First-principles data

[AM05] HfZr2Co3Zn3In3 in #44 (remark: doubtful: it includes the strain energy of another functional's geometry): formation energy referenced to the F-43m phases of ZrCoZnIn and HfCoZnIn = -0.508 meV atom⁻¹
[HSE] Hf2ZrCo3Zn3In3 in #44: formation energy referenced to the F-43m phases of ZrCoZnIn and HfCoZnIn = -0.303 meV atom⁻¹